DFT results

formula	functional	remark	zero-frequency dielectric constant
amorphous gallium-germanium-antimony-tellurium (28 at.% Ga, 14 at.% Ge, 15 at.% Sb and 43 at.% Te)	r2SCAN	a learned potential made the glass	22.656
amorphous Zr23Si21Te56 oxide	r2SCAN	a learned potential made the glass	15.803
amorphous Ti29W27Nb24La20 oxide	r2SCAN	a learned potential made the glass	18.712
amorphous boron-nitrogen (56 at.% B and 44 at.% N, mass density 3.434 g cm⁻³)	r2SCAN	a learned potential made the glass	9.331